Calculated properties

At the DFT-r2SCAN level, stillwellite-type strontium borophosphate shows a median optical transition energy E_med of 13.95 eV.
According to TASK, Mg2HgZnS4 (Cm) (+3% biaxial strain in the (010) plane) has a median optical transition energy E_med of 7.904 eV.
At the DFT-PBEsol level, wolframite-type gallium tantalate shows a median optical transition energy E_med of 7.678 eV.
According to DFT-r2SCAN, trigonal PbTiAs2O8 (P-3) (at the lattice parameters of BaTiAs2O8) has a median optical transition energy E_med of 6.721 eV.
At the mBJ level, monoclinic Mg3Nb2O8 (C2/m) shows a median optical transition energy E_med of 9.163 eV.
According to DFT-HSE06, triclinic Mg2ZnCdO4 (P-1) has a median optical transition energy E_med of 10.55 eV.
According to DFT-r2SCAN, Ag3AlGa2S6 (P31m) (P31m order with 33% unlike pairs) has a median optical transition energy E_med of 5.259 eV and a relative energy vs. the P31m ordering with 67% heteroatomic pairs of -0.385 meV/atom.
According to DFT-r2SCAN, orthorhombic CdPb3SSe3 (Amm2) (Amm2 site ordering) has a median optical transition energy E_med of 3.204 eV.
At the rev-vdW-DF2 level, β-tin monosulfide (Cmcm) ([010] axis strained uniaxially by -0.8%) shows a median optical transition energy E_med of 2.449 eV, an E(ε) − E(0) of 0.317 meV/atom and a tension-positive uniaxial stress of -0.458 GPa.
According to DFT-PBEsol, LaGaO3 (Pm-3m) has a median optical transition energy E_med of 7.873 eV.
At the MS1 level, monoclinic MgAg2GeSe4 (C2) shows a median optical transition energy E_med of 4.699 eV.
According to M11-L, TlAlPo2 (I4/mcm) has a median optical transition energy E_med of 3.886 eV.
At the DFT-PBEsol level, tetragonal BaLu2PdO5 (P4/mbm) (at the lattice parameters of BaLa2PdO5) shows a median optical transition energy E_med of 6.167 eV.
At the G0W0+BSE level, Ba2BiTaO6 (C2/m) (-0.75% uniaxial strain along [001]) shows a median optical transition energy E_med of 6.577 eV.
According to HLE17, orthorhombic LaTaN2O (Fmmm) (initial structure: Fmmm) has a median optical transition energy E_med of 3.268 eV.
At the DFT-HSE06 level, CaNbVO6 (P1) shows a median optical transition energy E_med of 8.102 eV.
At the DFT-r2SCAN level, orthorhombic B4BiAsSb2 (Amm2) (+0.8% biaxial strain parallel to (001)) shows a median optical transition energy E_med of 4.727 eV, an E(ε) − E(0) of 1.461 meV/atom and a mean biaxial stress (tension positive) of 1.708 GPa.
At the DFT-r2SCAN level, orthorhombic Ba4GaTaO8 (Cmmm) shows a median optical transition energy E_med of 8.989 eV.
According to optPBE-vdW, monoclinic Bi2Te3 (bismuth telluride) (P21/m) has a median optical transition energy E_med of 2.141 eV.
At the DFT-PBEsol level, tetragonal yttrium niobate (I41/a) ((001)-plane biaxial strain: +2%, cell clamped out of plane) shows a median optical transition energy E_med of 7.748 eV, an E(ε) − E(0) of 10.21 meV/atom and a mean biaxial stress (tension positive) of 6.836 GPa.
At the DFT-PBEsol level, MgTiO3 (R-3c) shows a median optical transition energy E_med of 5.703 eV.
At the revTPSS level, tetragonal ordered Sn0.5Ge0.5Se2 (P-42c) shows a median optical transition energy E_med of 4.473 eV.
According to DFT-PBEsol, monoclinic Hf4ZrTiN4O6 (Cm) has a median optical transition energy E_med of 6.523 eV.
At the DFT-r2SCAN level, Zn8S5Se2Te (P3m1) (-1.5% biaxial strain in the (0001) plane) shows a median optical transition energy E_med of 6.267 eV, an E(ε) − E(0) of 4.670 meV/atom and a mean biaxial stress (tension positive) of -2.304 GPa.